At the MACE-MPA-0 (machine-learned potential) level, AlInPCl (R3m, #160) (remark: doubtful: it includes the strain energy of another functional's geometry) shows a formation enthalpy of -0.57 eV atom⁻¹.
According to SevenNet-l3i5 (machine-learned potential), GaAlAg₂Se₄ (Aem2, #39) has a formation enthalpy of -0.49 eV atom⁻¹.
At the r²SCAN level, manganese disilicide (I4/mcm, #140) shows a formation enthalpy of -0.04 eV atom⁻¹.
According to LDA+SOC, ordered Si₀.₅Sn₀.₅ (P6₃mc, #186) (remark: doubtful: it includes the strain energy of another functional's geometry) has a formation enthalpy of 0.17 eV atom⁻¹.
Measurements on SiC (3C, F-43m) find a formation enthalpy of -62.7 kJ/mol (298 K). At the PBE+D3 level, 39R-carborundum (remark: doubtful: it includes the strain energy of another functional's geometry) shows a formation enthalpy of -0.30 eV atom⁻¹.
At the PBEsol level, CdSi2 (R-3m) shows a formation enthalpy of 0.26 eV atom⁻¹.
According to PBEsol, Al₂In₄P₃Sb₃ (P3m1, #156) has a formation enthalpy of -0.13 eV atom⁻¹.
According to LDA, SnRuPb₂O₆ (P4/mmm, #123) (remark: doubtful: it includes the strain energy of another functional's geometry) has a formation enthalpy of -1.48 eV atom⁻¹.
According to PBE, AlNi₆Ti (P4/mmm, #123) has a formation enthalpy of -0.48 eV atom⁻¹.
According to PBE+D3, In2GaAlAs4 (Pm) (remark: doubtful: it includes the strain energy of another functional's geometry) has a formation enthalpy of -0.38 eV atom⁻¹.
According to AM05, VSiC2 (P63mc) (remark: doubtful: it includes the strain energy of another functional's geometry) has a formation enthalpy of 0.13 eV atom⁻¹.
According to PBEsol, ordered Ge₀.₅Si₀.₅C (P3m1, #156) (P3m1 order with 12% unlike pairs) has a formation enthalpy of 0.08 eV atom⁻¹.